Formula	Space group	System	Method	Result
Rb$_{2}$YInCl$_{6}$	P2$_{1}$/c	-	the Bethe-Salpeter equation (on r²SCAN's bands)	E$_{b}$^BSE (lowest singlet exciton) 0.832 eV; ΔE$_{ST}$ 1035.2 meV
KNa$_{5}$H$_{5}$F	C2/m	-	the Bethe-Salpeter equation (on r²SCAN's bands)	E$_{b}$^BSE (lowest singlet exciton) 1.119 eV; energy offset ΔE of the lowest optically bright exciton from the lowest singlet state 3 meV; E(first non-dark singlet) − E(S$_{1}$) 3 meV; total oscillator strength density of the lowest-lying bright exciton 3.80 per nm³; oscillator strength f of the lowest-energy bright exciton, maximized over light polarization 11.4 per nm³; energy of the lowest singlet exciton relative to the lowest triplet 547.1 meV
Na2O	Fm-3m	gap: G0W0	the Bethe-Salpeter equation (on r²SCAN's bands)	E$_{b}$^BSE (lowest singlet exciton) 0.651 eV; offset of the lowest optically bright exciton above S$_{1}$ 0.000 meV; E(first non-dark singlet) − E(S$_{1}$) 0.000 meV; total oscillator strength density of the lowest-lying bright exciton 3.90 per nm³; oscillator strength f of the lowest-energy bright exciton, maximized over light polarization 3.9 per nm³; energy of the lowest singlet exciton relative to the lowest triplet 99.1 meV
layered α-LiAlO$_{2}$	-	gap: G0W0	the Bethe-Salpeter equation (on r²SCAN's bands)	E$_{b}$^BSE (lowest singlet exciton) 0.779 eV; energy offset ΔE of the lowest optically bright exciton from the lowest singlet state 0.000 meV; total oscillator strength density of the lowest-lying bright exciton 11.27 per nm³; oscillator strength f of the lowest-energy bright exciton, maximized over light polarization 16.9 per nm³; energy of the lowest singlet exciton relative to the lowest triplet 277.7 meV